GW (G₀W₀@PBE) gives Al4PSb3 in P-4m2 (+3% shear strain between [001] and [110]) a calculated minimum direct energy gap of 1.296 eV.
HSE06@PBE gives Cs2SnF6 in Fm-3m a calculated minimum direct energy gap of 8.212 eV.